defect chalcopyrite Ga$_{2}$CdTe$_{4}$ by G0W0 from r²SCAN (with r²SCAN's spin-orbit coupling added) => smallest direct bandgap in single-shot GW (G₀W₀) with spin–orbit effects 2.00 eV, calculated offset of the smallest direct gap above the band gap in G0W0 with SOC 0.00 eV
monoclinic Pb$_{2}$VO$_{8}$Se$_{2}$Cl (P2$_{1}$) by G0W0 from r²SCAN (with r²SCAN's spin-orbit coupling added) => smallest direct bandgap in single-shot GW (G₀W₀) with spin–orbit effects 3.33 eV, calculated offset of the smallest direct gap above the band gap in G0W0 with SOC 0.06 eV
Sr2HgS3 (Fdd2) by G0W0 from r²SCAN (with r²SCAN's spin-orbit coupling added) => smallest direct bandgap in single-shot GW (G₀W₀) with spin–orbit effects 2.54 eV, calculated offset of the smallest direct gap above the band gap in G0W0 with SOC 0.16 eV
rhombohedral HfGeSe$_{3}$ (R-3) by G0W0 from r²SCAN (with r²SCAN's spin-orbit coupling added) => smallest direct bandgap in single-shot GW (G₀W₀) with spin–orbit effects 1.57 eV, calculated offset of the smallest direct gap above the band gap in G0W0 with SOC 0.48 eV
melilite-type V$_{2}$ZnNa$_{2}$O$_{7}$ by G0W0 from r²SCAN (with r²SCAN's spin-orbit coupling added) => smallest direct bandgap in single-shot GW (G₀W₀) with spin–orbit effects 6.03 eV, calculated offset of the smallest direct gap above the band gap in G0W0 with SOC 0.00 eV
Pb3TiO5 (P1) by G0W0 from r²SCAN (with r²SCAN's spin-orbit coupling added) => smallest direct bandgap in single-shot GW (G₀W₀) with spin–orbit effects 3.81 eV, calculated offset of the smallest direct gap above the band gap in G0W0 with SOC 0.07 eV
orthorhombic SrICl (Pnma) by G0W0 from r²SCAN (with r²SCAN's spin-orbit coupling added) => smallest direct bandgap in single-shot GW (G₀W₀) with spin–orbit effects 5.91 eV, calculated offset of the smallest direct gap above the band gap in G0W0 with SOC 0.00 eV
cubic Cs$_{2}$Pb$_{2}$Se$_{3}$ (cesium lead selenide) (I2$_{1}$3) by G0W0 from r²SCAN (with r²SCAN's spin-orbit coupling added) => smallest direct bandgap in single-shot GW (G₀W₀) with spin–orbit effects 1.67 eV, calculated offset of the smallest direct gap above the band gap in G0W0 with SOC 0.00 eV